r2SCAN predicts that Au5 Gd3 O12 (P1̄, no. 2) has an atomic volume of 13.4 Å^3/atom. r2SCAN predicts that the (101) surface of TaNiGe (Pnma) (no spin) has a γ_surf of 2.31 J/m².